{"compound": "Y6Si2PTe3", "space_group": "C2/m", "system": "+3% biaxial strain in the (001) plane", "method": "PET-OMat-S (machine-learned potential)", "E_strained − E_unstrained [meV atom⁻¹]": 16.16, "average in-plane stress (σxx + σyy)/2 (tensile > 0) [GPa]": 3.095}
{"compound": "AlSe2", "space_group": "P1", "method": "WC", "calculated energy gap [eV]": 1.0}